Compound, System, Theory, Remark, Intrinsic-atomic-orbital (IAO) charge of N (ground state) [e]
Si3N4-on-silicon system with (111) substrate orientation, N atom (bonded to 2 H at 1.03 to 1.04 Å and 2 Si at 1.82 to 1.83 Å; bonded to the added H; 3.0 Å into the amorphous Si3N4 from the interface) at interstitial H (charge +1; 3.3 Å into the amorphous Si3N4 from the interface) in a stack, HSE, one small model of the interface, -0.84